First-principles data

[GGA-PBEsol] zinc telluride (ZnTe) (P6_3mc), (10-10) surface plane, 12.4 Å film: electron affinity (EA) = 3.9 eV; vs measured: ZnTe (cubic, F-43m): electron affinity 3.53 eV (298 K)
[r²SCAN] MnB2 (P6/mmm), Cu substituting for Mn, 1 in 8: DOS within ~0.4 eV of E_F = 0.184 states/eV per atom, spin polarization P close to the Fermi level = 29.81 %, total magnetization of the cell = 4.298 μ_B, max. atomic spin moment m_s = 3.013 μ_B
[LAK] α-quartz SiO2 (P3221), Ga substituting for Si, 11.1% Ga: total magnetization of the cell = 1 μ_B, max. atomic spin moment m_s = 0.202 μ_B
[GGA-PBE] iron nickel oxide (FeNi2O4) (Fd-3m) (remark: doubtful): volume per atom = 10 Å³ per atom
[GGA-PBE] cadmium antimonide (CdSb) (Pbca), (001) surface plane, 8.7 Å film: surface energy = 0.2 J m⁻²
[optB88-vdW] 1T-TaSe2: DOS within ~0.2 eV of E_F = 0.567 states/eV per atom, ⟨v_F⟩ = 4.757 10⁵ m/s
[GGA-PBEsol] HgSO4 (Pmn21), In substituting for Hg, 25% In (remark: doubtful): a-axis lattice constant = 6.662 angstrom
[r²SCAN] Sr2Sc2CAs2 (P-6m2), Ge substitutional on C, 1 in 4: a-axis lattice constant = 4.125 angstrom, unit-cell parameter c = 12.77 angstrom, mean distance between the dopant and its 3 nearest neighbours = 2.715 angstrom, volumetric strain based on volume per atom = 4.830 %
[PBE+D3(BJ)] K2Be2AsP (11-20) surface (P-6m2), 7.6 Å film: computed electronic band gap = 1.6 eV
[AM05] fluorite-type PtSn2 (111) surface, 3.7 Å film: work function = 4.1 eV
[HSE06] HfVS4 (Pc): net magnetization = 0.2 μB/atom
[HSE06] RbCuTiPN (Pmm2): computed electronic band gap = 0.9 eV
[GGA-PBEsol] Sn3GeSi2N8 (Pm), neutral Sn monovacancy (site 2 of 3), 28-atom cell, from the pure elements: energy of formation = 8.1 eV
[PW91] barium yttrium niobium oxide (Ba2YNbO6) (Fm-3m), (110) surface plane, 11.9 Å film (remark: doubtful: it includes the strain energy of another functional's geometry): surface energy = 1.3 J m⁻²
[GGA-PBE] Hg4Zn4SeS3Te4 (Pm): E_f = -0.3 eV/atom
[GGA-PBEsol] Cd3SSeTe (Imm2), (010) surface, 6.6 Å film (remark: doubtful: it includes the strain energy of another functional's geometry): surface energy = 0.3 J m⁻²
[PET-OMat-S (machine-learned potential)] GaAl2Sb3 (P3m1), (11-20) surface, 10.9 Å film: surface energy = 0.5 J m⁻²
[HSE06] calcium lanthanum aluminum oxide (CaLaAlO4) (I4mm): computed largest E_g near the Fermi energy = 4.518 eV, computed HOMO-LUMO energy gap ΔE_HL = 4.518 eV
[rSCAN] Cs2NaScF6 (Fm-3m), (110) surface, 6.1 Å film: computed E_g (direct) = 6.811 eV
[HSE06] Ge4SSeTe2 (P2_1/m), 2D sheet, 2 layers: computed E_g (direct) = 1.050 eV
[GGA-PBE] ordered Ge0.5Si0.5C (11-20) surface (R3m), 9.5 Å film: work function = 4.7 eV
[r²SCAN] SrSnO2, sheet: computed electronic band gap = 0.4 eV
[r²SCAN+rVV10] W3GeSi5 (010) surface (Fmm2), 13.8 Å film: work function = 4.4 eV
[rSCAN] aluminum oxide (Al2O3) (R-3) (remark: doubtful: it includes the strain energy of another functional's geometry): E_f = -3.3 eV/atom; vs measured: Al2O3 (corundum (α), R-3c): formation enthalpy -399.09 kcal/mol (298 K)
[GGA-PBE] ordered Hf0.5Zr0.5O2 (100) surface (Cmmm), 13.7 Å film: VBM depth below vacuum = 7.4 eV
[HSE06@PBE] 2H-WSSe, 2D sheet, 2 layers (remark: doubtful): VBM depth below vacuum = 4.5 eV
[HSE06@PBE] Ga4AlPAs4 (Cm): computed electronic band gap = 1.8 eV
[r²SCAN+D4] beta-Si3N4 (P63/m), (0001) surface, 7.3 Å film (remark: doubtful: it includes the strain energy of another functional's geometry): surface energy = 3.2 J m⁻²; vs measured: Si3N4 (phase not stated): mean surface energy 1.8 J/m² (powder, clean, not oxidised)
[GGA-PBEsol] KSbO3 (R-3): computed largest E_g near the Fermi energy = 2.871 eV, computed HOMO-LUMO energy gap ΔE_HL = 2.871 eV
[r²SCAN] NiAs-type SnCu (10-10) surface, 14.2 Å film (remark: doubtful: it includes the strain energy of another functional's geometry): surface energy = 0.9 J m⁻²
[r²SCAN] Pd (Fm-3m), (001) surface, 5.9 Å film: work function = 5.1 eV; vs measured: Pd (Fm-3m): work function 5 eV (photoelectric)
[GGA-PBE] ordered Mg0.5Zn0.5O, film, in (001) orientation,, about 11 Å thick: VBM depth below vacuum = 4.5 eV